Simulation summary

| Compound | System | Functional | Wiberg bond index of the Si–H bond to the leaving group | Partial charge on the central Si from IAO population analysis [e] | IAO partial charge of the leaving hydrogen atom [e] | Wiberg bond order of the new Si–F bond |
|---|---|---|---|---|---|---|
| first intermediate in the aqueous cleavage of the Si-H bond of SiH(OH)2-H by F⁻ | 3 further explicit waters, etchant at 1 mol/L, associative path; at this point: adduct | ωB97M-V/SMD//B3LYP-D4 | 0.84 | 1.41 | -0.26 | 0.43 |